First-principles data

Ga2TeS (C2/m)
functional: rVV10
computed band gap: 0.22 eV

TlSe-type InGaTe2 (I4/mcm)
functional: SCAN
remark: doubtful: the gap is so narrow that the bands may be crossed or inverted
computed band gap: 0.06 eV

HfCo2Al5(100) surface (I4/mmm), 9.8 Å thick
functional: HSE06 hybrid DFT
computed band gap: 0.00 eV

ZrAuGa(11-20) surface (P-6m2), 4.3 Å thick
functional: HSE06 hybrid DFT
computed band gap: 0.00 eV

TbTi2Ga4(101) surface (I4/mmm), 4.2 Å thick
functional: HSE06 hybrid DFT
computed band gap: 0.00 eV

Ca2ZnGa6(110) surface (C2/m), 15.1 Å thick
functional: HSE06 hybrid DFT
computed band gap: 0.00 eV

ordered InP0.2As0.8(010) surface (Imm2), 10.7 Å thick
functional: HSE03
computed band gap: 1.25 eV

HfPd5In4(110) surface (P4/mmm), 7.0 Å thick
functional: HSE06 hybrid DFT
computed band gap: 0.00 eV

yttrium tantalate(110) surface (I4_1md), 4.9 Å thick
functional: MS2
computed band gap: 4.65 eV
observed: YTaO4 (phase not stated): optical gap 5.1 eV (undoped, absorption and luminescence spectra)

La2Rh2Pd(100) surface (P4/mbm), 3.7 Å thick
functional: HISS
computed band gap: 0.00 eV

Ni5Co5Cu (Cm)
functional: HSE06 hybrid DFT
computed band gap: 0.00 eV

ScNiC2(100) surface (P4/nmm), 10.0 Å thick
functional: HSE06 hybrid DFT
computed band gap: 0.00 eV